Simulation summary

BaIrCu (C2/m), (100) slab, film thickness 15.9 Å
functional: HSE
vacuum work function: 2.39 eV

Rh2Pt3 (I4/mmm), (001) slab, film thickness 9.7 Å
functional: HSE03
vacuum work function: 5.74 eV

Sc6Ir5Pt (Cmmm), (010) slab, film thickness 13.3 Å
functional: HISS
vacuum work function: 4.01 eV

BaMg3 (P63/mmc), (0001) surface, 8.0 Å film
functional: r²SCAN+rVV10
vacuum work function: 2.49 eV

MgGa2 (P63/mmc), (0001) slab, film thickness 6.8 Å
functional: r²SCAN
remark: doubtful: the cells may differ in a second way, such as a distortion that only some of them made, so their differences needn't come from the stated change
vacuum work function: 3.83 eV

YbZnSn (P63mc), (10-10) slab, film thickness 15.9 Å
functional: GGA-PBEsol
vacuum work function: 4.51 eV

Nb3Mo2Ru (Cmmm), (010) surface, 20.2 Å film
functional: r²SCAN+SOC
vacuum work function: 4.38 eV

Ti2VN3 (P21/m), (010) slab, film thickness 5.9 Å
functional: optB88-vdW
vacuum work function: 3.50 eV

Ti4TaRu3Cu2 (R3m), (11-20) slab, film thickness 8.7 Å
functional: optPBE-vdW
vacuum work function: 4.45 eV

Zr3Rh2AuAl3 (P-62m), (10-10) slab, film thickness 12.5 Å
functional: WC
vacuum work function: 3.56 eV

Sr2AgBi (Fm-3m), (110) slab, film thickness 11.2 Å
functional: GGA-PBEsol
vacuum work function: 2.94 eV

Ti2Nb2CN3 (P4mm), (110) slab, film thickness 4.3 Å
functional: r²SCAN
vacuum work function: 2.94 eV

SrPd4Si4 (I4/m), (101) slab, film thickness 8.0 Å
functional: r²SCAN+rVV10
vacuum work function: 4.55 eV

TaSiP, (100) film, slab thickness of about 8 Å, surface indexed in the ordered cell
functional: HSE
vacuum work function: 4.78 eV

Ti2AlO5 (Cmcm), (001) slab, film thickness 4.8 Å
functional: HSE
vacuum work function: 3.42 eV

HfTiNi2 (P21/m), (010) slab, film thickness 9.9 Å
functional: HSE
vacuum work function: 4.05 eV